Q: What does DFT (r2SCAN) give for CaBi2SnO8 (Cmmm)?
A: The Bi 6s PDOS per atom integrated over occupied states is 1.0, the Bi 6s-band center vs. VBM (occupied states) is -9.01 eV, the Bi 6p PDOS per atom integrated over occupied states is 1.1, the Bi 6p-band center vs. VBM (occupied states) is -3.96 eV, the Sn 5s PDOS per atom integrated over occupied states is 0.7 and the Sn 5s-band center vs. VBM (occupied states) is -6.44 eV.

Q: What does r2SCAN+rVV10 give for C15H10F3NO2 (P2_1)?
A: The N 2p PDOS per atom integrated over occupied states is 2.8, the N 2p-band center vs. VBM (occupied states) is -5.89 eV, the F 2p PDOS per atom integrated over occupied states is 5.1 and the F 2p-band center vs. VBM (occupied states) is -6.10 eV.

Q: What does r2SCAN+rVV10 give for NaLi2Tl3Br6 (C2/m)?
A: The Tl 6s PDOS per atom integrated over occupied states is 1.9, the Tl 6s-band center vs. VBM (occupied states) is -3.91 eV, the Tl 6p PDOS per atom integrated over occupied states is 0.9, the Br 4p PDOS per atom integrated over occupied states is 5.5 and the Br 4p-band center vs. VBM (occupied states) is -1.99 eV.

Task: estimate the DFT (r2SCAN) result for Y3ZnGa2 (P-3m1).
Answer: Y 4d PDOS per atom integrated over occupied states 2.2, DOS-weighted average of E − E_F over occupied Y 4d states -2.00 eV, Zn 3d PDOS per atom integrated over occupied states 9.9, DOS-weighted average of E − E_F over occupied Zn 3d states -7.34 eV, Ga 4s PDOS per atom integrated over occupied states 1.2 and DOS-weighted average of E − E_F over occupied Ga 4s states -6.39 eV

Q: What does DFT (r2SCAN) give for NaCdVO4 (Cmcm)?
A: The Cd 4d PDOS per atom integrated over occupied states is 9.9, the Cd 4d-band center vs. VBM (occupied states) is -6.58 eV, the V 3d PDOS per atom integrated over occupied states is 3.0, the V 3d-band center vs. VBM (occupied states) is -2.91 eV, the O 2p PDOS per atom integrated over occupied states is 5.0 and the O 2p-band center vs. VBM (occupied states) is -1.82 eV.

Task: estimate the DFT (r2SCAN) result for Ba4CaIr3O12 (C2/m).
Answer: Ba 5p PDOS per atom integrated over occupied states 5.9, DOS-weighted average of E − E_F over occupied Ba 5p states -12.29 eV, Ir 5d PDOS per atom integrated over occupied states 6.4, DOS-weighted average of E − E_F over occupied Ir 5d states -4.55 eV, O 2p PDOS per atom integrated over occupied states 5.0 and DOS-weighted average of E − E_F over occupied O 2p states -3.74 eV

Q: What does DFT (r2SCAN) give for TaRh (P4/mmm)?
A: The Ta 5d PDOS per atom integrated over occupied states is 3.9, the DOS-weighted average of E − E_F over occupied Ta 5d states is -2.65 eV, the Rh 4d PDOS per atom integrated over occupied states is 8.2 and the DOS-weighted average of E − E_F over occupied Rh 4d states is -3.16 eV.

Task: estimate the DFT (r2SCAN) result for La2Ag3Ga (Pmm2).
Answer: La 5d PDOS per atom integrated over occupied states 2.2, DOS-weighted average of E − E_F over occupied La 5d states -2.11 eV, La 4f PDOS per atom integrated over occupied states 0.2, DOS-weighted average of E − E_F over occupied La 4f states -1.59 eV, Ag 4d PDOS per atom integrated over occupied states 9.7 and DOS-weighted average of E − E_F over occupied Ag 4d states -5.12 eV

Task: estimate the r2SCAN+rVV10 result for C5H9AuBr3N (Pnma).
Answer: C 2p PDOS per atom integrated over occupied states 3.0, C 2p-band center vs. VBM (occupied states) -4.32 eV, Br 4p PDOS per atom integrated over occupied states 5.4 and Br 4p-band center vs. VBM (occupied states) -1.17 eV

Q: What does r2SCAN+rVV10 give for BiO(IO3) (Pca2_1)?
A: The O 2p PDOS per atom integrated over occupied states is 4.9 and the O 2p-band center vs. VBM (occupied states) is -2.61 eV.

Q: What does DFT (r2SCAN) give for PbMgPuO6 (P-31c)?
A: The Pb 6s PDOS per atom integrated over occupied states is 1.4, the DOS-weighted average of E − E_F over occupied Pb 6s states is -6.43 eV, the Pb 6p PDOS per atom integrated over occupied states is 0.8, the DOS-weighted average of E − E_F over occupied Pb 6p states is -4.51 eV, the Pu 6d PDOS per atom integrated over occupied states is 1.6 and the DOS-weighted average of E − E_F over occupied Pu 6d states is -4.59 eV.

Q: What does r2SCAN+rVV10 give for Sr2SiSe2S2 (P2_1/m)?
A: The Si 3p PDOS per atom integrated over occupied states is 2.3, the Se 4p PDOS per atom integrated over occupied states is 5.0, the Se 4p-band center vs. VBM (occupied states) is -1.90 eV, the S 3p PDOS per atom integrated over occupied states is 5.1 and the S 3p-band center vs. VBM (occupied states) is -2.11 eV.

Task: estimate the r2SCAN+rVV10 result for C14H13N3O6 (P21).
Answer: C 2p PDOS per atom integrated over occupied states 2.7, C 2p-band center vs. VBM (occupied states) -4.53 eV, H 1s PDOS per atom integrated over occupied states 0.6, H 1s-band center vs. VBM (occupied states) -5.69 eV, O 2p PDOS per atom integrated over occupied states 4.5 and O 2p-band center vs. VBM (occupied states) -3.25 eV

Task: estimate the DFT (r2SCAN) result for CeZn2Ga2 (I4/mmm).
Answer: Ga 4s PDOS per atom integrated over occupied states 1.3, DOS-weighted average of E − E_F over occupied Ga 4s states -6.40 eV, Ga 4p PDOS per atom integrated over occupied states 2.6 and DOS-weighted average of E − E_F over occupied Ga 4p states -3.05 eV

Task: estimate the DFT (r2SCAN) result for SrNiIn (Pnma).
Answer: Ni 3d PDOS per atom integrated over occupied states 9.1, DOS-weighted average of E − E_F over occupied Ni 3d states -1.25 eV, In 5s PDOS per atom integrated over occupied states 1.5, DOS-weighted average of E − E_F over occupied In 5s states -5.49 eV, In 5p PDOS per atom integrated over occupied states 2.6 and DOS-weighted average of E − E_F over occupied In 5p states -2.07 eV

Task: estimate the DFT (r2SCAN) result for Cu19Ge16 (P1).
Answer: Cu 3d PDOS per atom integrated over occupied states 9.7, DOS-weighted average of E − E_F over occupied Cu 3d states -3.78 eV, Ge 4s PDOS per atom integrated over occupied states 1.7, DOS-weighted average of E − E_F over occupied Ge 4s states -8.49 eV, Ge 4p PDOS per atom integrated over occupied states 2.9 and DOS-weighted average of E − E_F over occupied Ge 4p states -3.67 eV